First-principles data

the reaction CCHCHCO* → CCHCHC* + O* on Rh(111) was studied in RPBE//rev-vdW-DF2, where its forward activation barrier from the adsorbed reactant equals 1.71 eV. Within r2SCAN+rVV10//rev-vdW-DF2, the reaction AlH(hfac)* → Al(hfac)* + H* on Al-terminated θ-CuAl2(001) (hfac: hexafluoroacetylacetonate) (remark: the same calculation in rev-vdW-DF2 missed its lab check; the saddle has no imaginary mode on a rigid slab) is found to have a forward activation barrier from the adsorbed reactant of 1.17 eV. the H-transfer step from adsorbed CHCH₂OH to the Ru(0001) surface, CHCH₂OH* → CCH₂OH* + H* was studied in optB88-vdW//rev-vdW-DF2 (remark: the same calculation in rev-vdW-DF2 missed its lab check), where its forward activation barrier from the adsorbed reactant equals 0.21 eV. CH₃C(CH₂)(CH₃)N(a) → CH₃C(CH₃)N(a) + CH₂(a) on the molybdenum (110) surface was studied in RPBE//rev-vdW-DF2, where its forward activation barrier from the adsorbed reactant equals 0.59 eV.